Computed values

[r²SCAN] non-crystalline In–Ga–Zn oxide with [In]:[Ga]:[Zn] = 4:2:3, In atom (bonded to 6 O; 3.48 Å from the defect) at interstitial H (charge -1; as H on metal; nearest metals Zn at 1.8 Å, In at 1.9 Å, Zn at 3.0 Å, Zn at 3.1 Å and In at 3.2 Å) (remark: such values missed their lab check, which had only other elements; a learned potential made the glass; usually not the lowest form at this charge): ¹¹⁵In quadrupole coupling C_Q (eQV_zz/h) = 171 MHz, EFG asymmetry parameter η = 0.77
[HSE06 on r2SCAN geometries] a-InGaZnO4 (cooling rate 270 K/ps), In atom (bonded to 5 O; to 6 O without the defect; 2.39 Å from the defect) at an O vacancy (charge 0; the missing O was bonded to 2 In and 2 Zn; nearest metals Zn at 1.5 Å, Zn at 1.9 Å, In at 1.9 Å, In at 2.4 Å and Ga at 3.5 Å) (remark: such values missed their lab check, which had only other elements; a learned potential made the glass): ¹¹⁵In quadrupole coupling C_Q (eQV_zz/h) = 298 MHz
[HSE06 on r2SCAN geometries] In-Ga-O in the amorphous phase (In:Ga at. ratio 2:1), In atom (bonded to 6 O at 2.10 to 2.45 Å), melt-quench model no. 2, without defects (remark: such values missed their lab check, which had only other elements; a learned potential made the glass): ¹¹⁵In quadrupole coupling C_Q (eQV_zz/h) = -180 MHz
[r2SCAN with semicore states] non-crystalline In–Ga–Zn oxide with [In]:[Ga]:[Zn] = 3:1:2, In atom (bonded to 5 O at 2.05 to 2.34 Å), melt-quench model no. 7, without defects (remark: such values missed their lab check, which had only other elements; a learned potential made the glass; the sign means little, as η is near 1): ¹¹⁵In quadrupole coupling C_Q (eQV_zz/h) = -165 MHz
[r²SCAN] amorphous In-Ga-Zn oxide (In:Ga:Zn = 10:1:1), In atom (bonded to 5 O at 2.08 to 2.33 Å), defect-free, quenched sample 1 (remark: such values missed their lab check, which had only other elements; a learned potential made the glass): ¹¹⁵In quadrupole coupling C_Q (eQV_zz/h) = 350 MHz, EFG asymmetry parameter η = 0.35
[LAK on r2SCAN geometries] amorphous In-Ga-Zn oxide (In:Ga:Zn = 2:1:1), In atom (bonded to 5 O at 2.07 to 2.31 Å), defect-free, quenched sample 4 (remark: such values missed their lab check, which had only other elements; a learned potential made the glass): ¹¹⁵In quadrupole coupling C_Q (eQV_zz/h) = -233 MHz
[HSE06 on r2SCAN geometries] amorphous In-Zn oxide (In:Zn = 2:1), In atom (bonded to 6 O; 3.00 Å from the defect) at an O vacancy holding one H (charge -1; as H on metal; the missing O was bonded to 3 In; nearest metals In at 1.5 Å, In at 2.1 Å, In at 2.4 Å, Zn at 2.4 Å and In at 3.6 Å) (remark: such values missed their lab check, which had only other elements; a learned potential made the glass; it may ionize in a larger cell; metals trap two of the electrons, and in HSE06 such forms are almost never as stable as charge +1; includes a lasting rearrangement of the glass): ¹¹⁵In quadrupole coupling C_Q (eQV_zz/h) = -218 MHz
[LAK on r2SCAN geometries] non-crystalline In–Ga–Zn oxide with [In]:[Ga]:[Zn] = 3:1:1, In atom (bonded to 5 O at 2.09 to 2.22 Å), melt-quench model no. 1, without defects (remark: such values missed their lab check, which had only other elements; a learned potential made the glass): ¹¹⁵In quadrupole coupling C_Q (eQV_zz/h) = 125 MHz
[LAK on r2SCAN geometries] amorphous In2O3, In atom (bonded to 6 O at 2.13 to 2.29 Å) (the lower in coupling of 2 such), defect-free, quenched sample 4 (remark: such values missed their lab check, which had only other elements; a learned potential made the glass): ¹¹⁵In quadrupole coupling C_Q (eQV_zz/h) = 128 MHz
[LAK on r2SCAN geometries] non-crystalline In–Ga–Zn oxide with [In]:[Ga]:[Zn] = 1:1:2, In atom (bonded to 5 O at 2.03 to 2.45 Å), melt-quench model no. 6, without defects (remark: such values missed their lab check, which had only other elements; a learned potential made the glass): ¹¹⁵In quadrupole coupling C_Q (eQV_zz/h) = -246 MHz
[r²SCAN] amorphous In-Ga oxide (In:Ga = 1:1), In atom (bonded to 6 O; to 5 O without the defect; 2.61 Å from the defect) at an O vacancy (charge +2; the missing O was bonded to 2 In and 1 Ga; nearest metals In at 2.1 Å, Ga at 2.5 Å, In at 2.6 Å, In at 3.2 Å and In at 3.3 Å) (remark: such values missed their lab check, which had only other elements; a learned potential made the glass; includes a lasting rearrangement of the glass): ¹¹⁵In quadrupole coupling C_Q (eQV_zz/h) = 184 MHz, EFG asymmetry parameter η = 0.81
[HSE06 on r2SCAN geometries] non-crystalline In–Ga–Zn oxide with [In]:[Ga]:[Zn] = 5:1:6, In atom (bonded to 5 O; 3.25 Å from the defect) at an O vacancy holding two H (charge +2; as one H on metal and a hydroxyl; the missing O was bonded to 1 In, 1 Ga and 1 Zn; nearest metals Zn at 1.7 Å, Ga at 2.0 Å, In at 2.8 Å, Zn at 3.3 Å and Zn at 3.3 Å) (remark: such values missed their lab check, which had only other elements; a learned potential made the glass): ¹¹⁵In quadrupole coupling C_Q (eQV_zz/h) = 231 MHz